{"formula": "bare Ge(100), with buckled dimers (p(2×2))", "case": "surface Ge atom (bonded to 3 Ge, and to N of the adsorbate; 0.7 Å below the adsorbate-free surface's top heavy atom) beside intact adsorbed NH3, coverage 0.78 per nm²", "xc": "r²SCAN+rVV10", "shortest bond length Ge-Ge [Å]": 2.46, "longest bond length Ge-Ge [Å]": 2.57, "bond length Ge-N (to the adsorbate) [Å]": 2.12}
{"formula": "SiHCl3 adsorbed on Si-terminated CoSi2(111) precovered with 4.0 (Cp) per nm²", "case": "simulation cell of 1.49 nm² in the surface plane", "xc": "r²SCAN+rVV10//rev-vdW-DF2", "remark": "the same calculation in rev-vdW-DF2 missed its lab check on clean surfaces; the layer has a lower arrangement that the search missed; the clean surface's cell may differ in width", "change in adsorption energy from the clean surface (positive if weaker) [eV]": -0.06}
{"formula": "non-crystalline SiOCN with 11 atom % H (represented by Si40O40N18C10H14)", "case": "reaction Si-C + HBr → Si-Br + H-C of one molecule with one Si-C bond, single representative site, bond length 1.88 Å, nearest neighbors 2 O, 1 N and 1 C for the attacked Si and 2 H and 2 Si for the leaving C, whose other bonds lie at 106°, 106° and 129° to the breaking bond", "xc": "r²SCAN on r²SCAN+rVV10 geometries", "remark": "the same calculation in r2SCAN+rVV10 missed its lab check on reaction energies; the glass is a bond-switching model", "reaction energy (from the free gas and the empty glass, negative if favourable) [eV]": 1.28}
{"formula": "o-HfO2", "sg": "Pca2_1, #29", "case": "complex of Hf-site Sr and Hf-site Sr, charge -1, spin 1/2, about C1 symmetry, nucleus: O with 1 O at 2.06 Å, 2 Hf at 2.09 to 2.10 Å and 1 Sr at 2.33 Å, with the most spin", "xc": "HSE", "remark": "the electron may be partly the host's own", "principal ¹⁷O hyperfine value (smallest in size) [MHz]": 39.7, "principal ¹⁷O hyperfine value (middle in size) [MHz]": 40.8, "principal ¹⁷O hyperfine value (largest in size) [MHz]": -254, "core-polarization part of the isotropic ¹⁷O hyperfine coupling [MHz]": 84.1}
{"formula": "reaction Ru(Me-amd)2(CO)2* → Ru(Me-amd)2(CO)* + CO* on Ru(10-15) precovered with 10.6 B per nm²", "case": "1.69 nm² cell, Me-amd: N,N'-dimethylacetamidinate", "xc": "rev-vdW-DF2", "remark": "the barrier may be far too high, as the path may not begin at the reactant's lowest pose; the saddle has no imaginary mode on a rigid slab; the surface itself rearranges; the search may have missed a lower arrangement of the layer", "Ru-C distance in the transition state (breaking bond) [Å]": 2.62, "net Bader charge on the adsorbate in the transition state [e]": -0.66, "zero-point correction to the forward barrier [eV]": -0.03}
{"formula": "clean (110) surface of GaAs following HBr adsorption to a coverage of 6.7 molecules/nm²", "case": "reaction HBr(g) → HBr(surface, split or whole), lateral cell area of 1.35 nm²", "xc": "r²SCAN+rVV10", "remark": "this method missed its lab check on metals; a rebuilt layer, which a real surface needn't reach", "mean reaction energy (from zero up to this coverage) [eV]": -1.23, "mean reaction energy (from 4.4 per nm² up to this coverage) [eV]": -0.38}
{"formula": "bare zinc-blende ZnS(110)", "case": "C atom (bonded to O and 2 C; one of 2 alike) of intact adsorbed acetylacetone (enol), surface coverage 0.82 nm⁻²", "xc": "r²SCAN on r²SCAN+rVV10 geometries", "Bader charge of C (ground state) [e]": 0.84, "range of the initial-state C 1s shifts over the like atoms (highest less lowest) [eV]": 0.08}
{"formula": "ScF3(100) at its fivefold site", "case": "reaction Sc(CH3COO)2* + F* + CH3COOH(g) → Sc(CH3COO)3* + HF(g) at a top Sc atom (originally bonded to 5 F), 1.62 nm² cell", "xc": "HSE06-D3(BJ)//r²SCAN+rVV10", "remark": "not checked against measurements; a state may be metastable; includes a rearrangement of the surface", "reaction energy of the ligand's uptake [eV]": 0.33}
{"formula": "additional C atom in a-Ru37Ta37N26", "case": "in one cell, at the most stable site, with nearby atoms Ru 2.05, Ru 2.12, Ta 2.13, Ru 2.16, Ta 2.29, Ta 2.29 Å away, without zero-point energy", "xc": "PBEsol on rescaled r²SCAN geometries", "remark": "not checked against measurements; a learned potential made the glass", "solution energy at the most stable site (per atom, from diamond) [eV]": -0.35}
{"formula": "gaseous CoCl2(tmeda)", "case": "name: dichloro(tetramethylethylenediamine)cobalt", "xc": "G0W0@ωB97X-D3(BJ)//ωB97X-D3(BJ)", "remark": "not checked against measurements", "binding energy of occupied level 25 (counted from the highest, with levels of like energy grouped) [eV]": 14.0, "binding energy of occupied level 26 (counted from the highest, with levels of like energy grouped) [eV]": 14.4, "binding energy of occupied level 27 (counted from the highest, with levels of like energy grouped) [eV]": 14.4, "binding energy of occupied level 28 (counted from the highest, with levels of like energy grouped) [eV]": 14.9, "binding energy of occupied level 29 (counted from the highest, with levels of like energy grouped) [eV]": 14.9, "binding energy of occupied level 30 (counted from the highest, with levels of like energy grouped) [eV]": 15.2}
{"formula": "rutile TiO2", "sg": "P4_2/mnm, #136", "case": "Ti-site Co, charge -1, spin 2, about D2h symmetry, nucleus: Ti with 6 O at 1.94 to 1.99 Å, 3.55 Å from the atom with the most spin, mean of 4 alike", "xc": "r²SCAN on HSE06 geometries", "remark": "not checked against measurements; the ground state is unsure", "quadrupole coupling eQVzz/h of ⁴⁷Ti [MHz]": -18.7}
{"formula": "pristine copper (100) substrate", "case": "S atom (bonded to H and C, and to 2 Cu of the surface) of intact adsorbed EtSH, surface coverage 0.99 nm⁻²", "xc": "r²SCAN ΔSCF on r²SCAN+rVV10 geometries", "remark": "its lab check passed, but had no case like this", "core-level S 2p3/2 binding energy (from the Fermi level, calibrated to one measured line) [eV]": 164.03}
{"formula": "Si-Si bond of the SiGe cluster model SiF3-Si(SiH3)2GeH3 undergoing oxidation by HO2⁻ in aqueous solution", "case": "explicit solvation by 3 extra waters, 1 molar etchant, oxidation in more than one elementary step", "xc": "ωB97M-V/SMD//B3LYP-D4", "remark": "this method missed its lab check", "gas-phase electronic part of the Gibbs energy barrier at 25 °C [kJ/mol]": 17.3, "continuum solvation part of the Gibbs energy barrier at 25 °C [kJ/mol]": 26.4, "zero-point part of the Gibbs energy barrier at 25 °C [kJ/mol]": -6.1, "thermal enthalpy part of the Gibbs energy barrier at 25 °C [kJ/mol]": 0.1, "entropic (-TΔS) part of the Gibbs energy barrier at 25 °C [kJ/mol]": -0.3}
{"formula": "In-Ga-O in the amorphous phase (In:Ga at. ratio 1:2)", "case": "Ga atom (bonded to 4 O; 2.37 Å from the defect) at an O vacancy (charge +2; the missing O was bonded to 3 Ga; nearest metals Ga at 1.9 Å, Ga at 2.1 Å, Ga at 2.4 Å, Ga at 3.1 Å and In at 3.3 Å)", "xc": "HSE06 on r²SCAN geometries", "remark": "such values missed their lab check; a learned potential made the glass", "quadrupole coupling C_Q of ⁷¹Ga [MHz]": 28.5}
{"formula": "In-Ga-Zn oxide (amorphous, 2:3:1 metal atomic ratio)", "case": "H atom (of a hydroxyl; nearest O at 0.977 and 1.74 Å; its O has Ga at 1.93 Å (which has 5 O), In at 2.14 Å (6 O)) at interstitial H (charge -1; as a hydroxyl; nearest metals In at 2.6 Å, Ga at 2.6 Å, In at 2.7 Å, Ga at 2.8 Å and In at 2.8 Å)", "xc": "r²SCAN", "remark": "such values missed their lab check, which had only other elements; a learned potential made the glass; metals trap two of the electrons, and in HSE06 such forms are almost never as stable as charge +1; includes a lasting rearrangement of the glass", "quadrupole coupling C_Q of ²H [MHz]": 0.245, "field-gradient asymmetry η": 0.04}
{"formula": "underdense amorphous InGaZnO4 of density 5.24 g/cm³", "case": "Zn atom (neighbours O at 1.86 and 1.97 Å; H at 1.57 Å; nearest metal Ga at 2.99 Å; 1.57 Å from the defect) at an O vacancy with one H 3.7 Å away (charge -1; as H on metal; the missing O was bonded to 1 In and 2 Zn; the metals nearest to the vacant site are In at 1.7 Å, Zn at 1.8 Å, Zn at 1.9 Å, Zn at 2.5 Å and Zn at 3.2 Å)", "xc": "LAK on r²SCAN geometries", "remark": "such values missed their lab check; a learned potential made the glass; metals trap two of the electrons, and in HSE06 such forms are almost never as stable as charge +1", "quadrupole coupling C_Q of ⁶⁷Zn [MHz]": 52.3, "field-gradient asymmetry η": 0.52}
{"formula": "In-Ga-O in the amorphous phase (In:Ga at. ratio 2:1)", "case": "O atom (neighbours Ga at 1.85 Å (which has 4 O), In at 2.14 Å (5 O), In at 2.32 Å (6 O), In at 2.33 Å (6 O)), quenched, defect-free, sample ID 6", "xc": "HSE06 ΔSCF on r²SCAN geometries", "remark": "not checked against measurements; a learned potential made the glass", "core-level O 1s binding-energy shift (relative to its element's mean in the defect-free film) [eV]": 0.18}
{"formula": "O interstitial near the o-Hf0.5Zr0.5O2(100)/a-Al2O3 interface", "case": "distance to interface 1 = 4.4 Å, in a-Al2O3, CN(Al) = 3 at q = 0, CN(Al) = 3 at q = -2", "xc": "HSE", "remark": "one site in one model; shallow levels aren't counted; the defect moves or rebonds away from this site; its depth differs with its charge", "stable charge with the Fermi level at the VBM of orthorhombic Hf0.5Zr0.5O2 [e]": 0.00, "stable charge with the Fermi level at the CBM of orthorhombic Hf0.5Zr0.5O2 [e]": -2}
{"formula": "α-Al2O3", "sg": "R-3c", "case": "La on Al's site next to interstitial Cu, charge +1", "xc": "r²SCAN", "Bader charge of O (mean over 3 atoms 5.0 Å from the defect's centre) [e]": -1.67}
{"formula": "O1 Zn1", "sg": "P6_3mc, #186", "case": "WZ structure, constant hydrostatic P = 8 GPa, (0001)[1-100] shear loading, other σ_ij relaxed, stress and strain referenced to the unsheared crystal at P", "xc": "r²SCAN", "distance between the Zn-O neighbours that the load stretches most (at 35% shear strain) [Å]": 2.029}
{"formula": "intermediate species in the vapor-phase ligand exchange of WO2Cl2 with BBr3 producing WO2BrCl and BBr2Cl", "case": "in the singlet state, with the new bonds and those yet to be cleaved", "xc": "ωB97X-D3(BJ)", "entropy at 298 K and 1 bar relative to the separated reactants [J/(mol K)]": -165.5, "total Hirshfeld charge on the first reactant's atoms [e]": 0.04}
{"formula": "Cl on O's site in amorphous Ga-Zn oxide (Ga:Zn = 1:2)", "case": "at an O site originally bonded to Ga at 1.85 Å, Zn at 1.97 Å, Zn at 2.02 Å, Zn at 2.12 Å", "xc": "HSE06 (relaxed in HSE06)", "remark": "a learned potential made the glass; not checked against measurements; one site in one model", "Fermi level, counted upwards from the conduction band minimum, at which the ion takes two electrons and parts into a neutral O vacancy and a distant ion (charge +1) [eV]": -0.09}
{"formula": "amorphous In2O3", "case": "O atom (bonded to 4 In; 3.01 Å from the defect) at interstitial H (charge -1; as H on metal; nearest metals In at 1.9 Å, In at 2.0 Å, In at 2.8 Å, In at 3.3 Å and In at 3.6 Å)", "xc": "r²SCAN", "remark": "such values missed their lab check; a learned potential made the glass; usually not the lowest form at this charge", "quadrupole coupling C_Q of ¹⁷O [MHz]": 2.51, "field-gradient asymmetry η": 0.72}
{"formula": "ZrSiO4", "sg": "I41/amd", "case": "Y on Zr's site next to a vacancy of O, charge -1, atom: Y with 7 O at 2.23 to 2.39 Å, part of the defect", "xc": "HSE06 ΔSCF on r²SCAN geometries", "remark": "such values missed their lab check, which had only other elements", "core-level Y 3d binding-energy shift (relative to Y on Zr's site at charge -1) [eV]": 0.12}
{"formula": "dissociation of adsorbed N2H4 into 2 adsorbed NH2 on Mo(321) with 2.7 preadsorbed CH2CHCH2 per nm²", "case": "simulation cell of 1.11 nm² in the surface plane", "xc": "r²SCAN+rVV10//rev-vdW-DF2", "remark": "not checked against measurements; the layer rearranges into a higher form than its reference, and a lower one may exist", "reaction energy (each species adsorbed separately) [eV]": -3.52}
{"formula": "peracetic acid (PAA) oxidation of the Si–Si bond of the Si model cluster Si(OH)3–SiH2SiH3 in aqueous solution", "case": "explicit solvation by 3 extra waters, 1 molar etchant, oxidation in more than one elementary step", "xc": "ωB97M-V/C-PCM//B3LYP-D4", "remark": "this method missed its lab check", "Gibbs energy of the reactant complex relative to the separated reactants (25 °C) [kJ/mol]": 22.6, "Gibbs energy of the first transition state relative to the separated reactants (Si-O forms and H transfer, 25 °C) [kJ/mol]": 71.7, "Gibbs energy of the intermediate relative to the separated reactants (adduct, 25 °C) [kJ/mol]": 64.8, "Gibbs energy of the second transition state relative to the separated reactants (Si-O forms, Si-Si breaks and O-O breaks, 25 °C) [kJ/mol]": 78.4, "Gibbs energy of the product complex relative to the separated reactants (25 °C) [kJ/mol]": -523.6}
{"formula": "La2Si2O7 in the amorphous state", "case": "reaction Si-O + HF → Si-F + H-O of one molecule with one Si-O bond, lowest value found among bonds of this type", "xc": "PBE0-D3(BJ) on r²SCAN+rVV10 geometries", "remark": "barely checked against measurements; a learned potential made the glass; probably about 0.2 eV too low, to judge by coupled cluster on molecules; the search is unsure in glasses with a metal; the molecule may have easier ways to react; the attacked bond doesn't fully break", "transition-state energy (relative to the free gas and the empty glass) [eV]": -0.45}
{"formula": "layered hexagonal phase of AlN containing zinc at 16.7% and zirconium at 16.7% of the cation sites, constrained to stay flat", "case": "lattice-matched in plane to wurtzite (0001), biaxially strained by 0%, one SQS supercell (Al32Zn8Zr8N48)", "xc": "r²SCAN", "remark": "not checked against measurements", "lattice constant a [Å]": 3.225, "lattice constant c [Å]": 4.665}
{"formula": "adsorbed ClF3 on Si(111):CH3 with every surface Si site bearing one CH3", "case": "coverage 0.87 per nm², reacted: split into FCl (unbound), CH3F (with CH3 from the surface, unbound) and F (on Si), 2 Cl-F bonds opened", "xc": "r²SCAN+rVV10", "shortest bond from adsorbate F to surface Si [Å]": 1.65, "shortest bond from adsorbate F to surface C [Å]": 1.41}
{"formula": "substitutional Zn on an Al site near the amorphous Al2O3/amorphous In3GaZn2O8 interface", "case": "distance to interface 1 = 0.3 Å, in a-Al2O3, O coordination number 4", "xc": "HSE", "remark": "one site in one model; involves a charge at which the stack's own anions bond to each other; this method missed its lab check", "effective correlation energy U (charge 0) [eV]": 0.62}
{"formula": "monoclinic ZrO2", "sg": "P2_1/c, #14", "case": "complex of Zr-site Al and Zr-site Al, charge -1, spin 1/2, about C1 symmetry, nucleus: Zr with 7 O at 2.09 to 2.25 Å, 4.0 Å from the atom with the most spin", "xc": "HSE", "remark": "this charge is never the stable one; the isotropic part lacks core polarization", "axial ⁹¹Zr hyperfine coupling b (A∥ = a + 2b) [MHz]": -0.72}
{"formula": "In3AlAs4", "sg": "P-43m", "case": "Mn on In's site, an ordered alloy, with the pure elements as reservoirs", "xc": "HSE", "remark": "a hybrid suits this metal reservoir poorly; not checked against measurements", "formation energy with Fermi level in mid gap [eV]": -0.08, "most stable charge with Fermi level in mid gap [e]": -1, "formation energy with Fermi level at valence band top (charge -1) [eV]": 0.43}